| compound | system | method | remark | result |
|---|---|---|---|---|
| otherwise H-covered Si(001)-2×1 | reaction Ge2H6(g) → GeH3* + GeH3* (dissociative adsorption) at the two atoms of one dimer (bare Ge and bare Ge), 2.36 nm² cell | transition-state theory on RPBE//r²SCAN+rVV10 | r2SCAN+rVV10 missed its lab check on barriers | decadic logarithm of the rate per available site in 1/s, from the gas phase over the barrier, at 1 Torr and 400 °C -6.9; decadic logarithm of the rate per available site in 1/s, from the gas phase over the barrier, at 1 Torr and 600 °C -5.0; decadic logarithm of the rate per available site in 1/s, from the gas phase over the barrier, at 1 Torr and 800 °C -3.7; decadic logarithm of the rate per available site in 1/s, from the gas phase over the barrier, at 1 Torr and 1000 °C -2.8 |
| H-terminated Si(111) with one H per top-layer Si atom | etch step (*Si)GeH2F + HF(g) → *SiH + GeH2F2(g) (HF breaking the last Ge-Si back bond), simulation cell with a 1.15 nm² cross-section parallel to the surface | transition-state theory on HSE06-D3(BJ)//r²SCAN+rVV10 | r2SCAN+rVV10 missed its lab check on barriers | log10 of the rate in s⁻¹ at which a free site reacts over the barrier with the gas at 1 Torr, 25 °C -23.3; log10 of the rate in s⁻¹ at which a free site reacts over the barrier with the gas at 1 Torr, 250 °C -12.2; log10 of the rate in s⁻¹ at which a free site reacts over the barrier with the gas at 1 Torr, 600 °C -6.2; log10 of the rate coefficient in s⁻¹ for crossing the activation barrier from the adsorbed state, 25 °C -19.4; log10 of the rate coefficient in s⁻¹ for crossing the activation barrier from the adsorbed state, 250 °C -6.0; log10 of the rate coefficient in s⁻¹ for crossing the activation barrier from the adsorbed state, 600 °C 1.2 |
| (101)-oriented alpha-cristobalite SiO2 with a silanol number of 4.9 OH/nm2 (all single silanols) | reaction O-H* + Si2Cl6 → O-SiCl3* + SiHCl3 (first ligand exchange; SiCl3 = trichlorosilyl), calculated in a cell of 1.63 square nanometers | transition-state theory on RPBE//r²SCAN+rVV10 | r2SCAN+rVV10 missed its lab check on barriers; a higher saddle may lie on the way | decadic logarithm of the rate of passage over the barrier (s⁻¹ per empty site) starting from gas at 1 Torr and 100 °C -28.6; decadic logarithm of the rate of passage over the barrier (s⁻¹ per empty site) starting from gas at 1 Torr and 200 °C -22.6; decadic logarithm of the rate of passage over the barrier (s⁻¹ per empty site) starting from gas at 1 Torr and 300 °C -18.8; decadic logarithm of the rate of passage over the barrier (s⁻¹ per empty site) starting from gas at 1 Torr and 400 °C -16.0 |
| otherwise H-covered 4H-SiC(11-20) | reaction H(g) + Cl* → HCl(g) (abstraction by a radical) at a surface Si atom, a neighbouring C bears H, 1.07 nm² cell | transition-state theory on rev-vdW-DF2//r²SCAN+rVV10 | r2SCAN+rVV10 missed its lab check on barriers | decadic logarithm of the rate per available site in 1/s, from the gas phase over the barrier, at 1 Torr and 1100 °C 4.5; decadic logarithm of the rate per available site in 1/s, from the gas phase over the barrier, at 1 Torr and 1350 °C 4.7; decadic logarithm of the rate per available site in 1/s, from the gas phase over the barrier, at 1 Torr and 1600 °C 4.8 |
| bare Ge(100), with buckled dimers (p(2×2)) | etch step CH3F(g) → CH3 (on 1 Ge) + F (on 1 Ge) (CH3F breaking its C-F bond), 1.28 nm² cell | transition-state theory on RPBE//r²SCAN+rVV10 | not checked against measurements | log10 of the rate in s⁻¹ at which a free site reacts over the barrier with the gas at 1 Torr, 25 °C -10.8; log10 of the rate in s⁻¹ at which a free site reacts over the barrier with the gas at 1 Torr, 250 °C -5.3; log10 of the rate in s⁻¹ at which a free site reacts over the barrier with the gas at 1 Torr, 600 °C -2.2 |
| β-Si3N4(0001) with 6.0 NH2 and 6.0 NH per nm² | etch step (*N)2(*NH)SiF + HF(g) → (*N)2SiF2···*NH2 (HF adding across the Si-N back bond (to *NH); biaxially strained by -2%), 1.44 nm² cell | transition-state theory on HSE06-D3(BJ)//r²SCAN+rVV10 with a ωB97M-V cluster correction | r2SCAN+rVV10 missed its lab check on barriers; a lower path may exist | log base 10 of the number of barrier crossings per second per open site from the gas at 25 °C and 1 Torr -12.9; log base 10 of the number of barrier crossings per second per open site from the gas at 250 °C and 1 Torr -6.4; log base 10 of the number of barrier crossings per second per open site from the gas at 600 °C and 1 Torr -2.9; log₁₀[k(25 °C)/s⁻¹] for reaction from the adsorbed complex -10.3; log₁₀[k(250 °C)/s⁻¹] for reaction from the adsorbed complex -0.8; log₁₀[k(600 °C)/s⁻¹] for reaction from the adsorbed complex 4.1 |